Formula & Symmetry & Functional & Remark & Energy relative to the Pm-3m phase [meV atom⁻¹] \\
\hline
rhombohedral yttrium monoaluminate (YAlO3) & R-3c & LDA & doubtful: it includes the strain energy of another functional's geometry & -102.9 \\